Calculated properties

Sr6AlFeO2 (Fm-3m) / DFT-LDA / density of electronic states g(E) within roughly 0.4 eV on either side of the Fermi level: 1.341 states/eV per atom / largest single-site spin moment (m_max): 0.000 μB / spin polarization near the Fermi level: -41.25 % / ω_max(Γ) of the simulation cell: 336.4 cm^-1